First-principles data

Task: estimate the PBEsol result for cubic PdRhIn2 (Fm-3m, no. 225).
Answer: density of states within about 0.2 eV of the Fermi energy 0.535 states/eV per atom, mean Fermi velocity ⟨v_F⟩ 6.518 10⁵ m/s, ħω_p (directional average) 6.518 eV and orientation-averaged ρλ product 8.808 10⁻¹⁶ Ω m²

Task: estimate the HSE06 result for CoAg2SnSe4 (I-4) (remark: not the ground state; doubtful: it includes the strain energy of another functional's geometry).
Answer: E_f -0.42 eV per atom